PtCu5 in Cmmm, (010) surface, 21.5 Å film | DFT (r2SCAN) (remark: doubtful: the k-mesh, or the interpolation on it, may be too coarse) | DOS near EF (about ±0.2 eV) 0.328 states/eV per atom